Formula & Symmetry & System & Theory & Remark & E$_{surf}$ [J/m^2] \\
\hline
K2NaRhF6 & Fm-3m & (110) face, film thickness 5.9 Å & DFT-PBEsol & - & 0.43 \\
HfTa$_{4}$Nb$_{5}$(101) surface & #123 & 6.4 Å film & DFT-r2SCAN & - & 2.50 \\
MgCd$_{4}$Se$_{2}$Te$_{3}$(11$\bar{2}$0) surface & #160 & 6.7 Å film & HSE03 & doubtful: it includes the strain energy of another functional's geometry & 0.29 \\
TaMo5 & P-3m1 & (10-10) surface, 3.9 Å film & MACE-MPA-0 (machine-learned potential) & - & 2.82 \\